ZB gallium(III) arsenide, complex of a gallium-on-arsenic antisite and an arsenic-on-gallium antisite, charge +1, spin 1/2, about Cs symmetry, nucleus: As with 4 Ga at 2.45 to 2.46 Å, 8.0 Å from the atom with the most spin, mean of 2 alike by r2SCAN on HSE06 geometries (remark: probably depends on the cell's size; sensitive to the k-mesh; the isotropic part lacks core polarization; in a test radical the isotropic part was over 25% off the all-electron value) → A$_{iso}$(⁷⁵As) 12.2 MHz, ⁷⁵As dipolar hyperfine coupling A$_{dip}$ (A∥ = A$_{iso}$ + 2A_dip) 9.63 MHz